[r²SCAN] MnTiGe (P-62m, no. 189), non-spin-polarized: formation energy per atom = -0.40 eV atom⁻¹